First-principles data

When LiPd2In [No. 139] is calculated with r2SCAN meta-GGA, the volume per atom is 15.5 Å^3/atom. We ran r2SCAN meta-GGA on ThZrN2Te [No. 11] and found that its volume per atom is 21.1 Å^3/atom.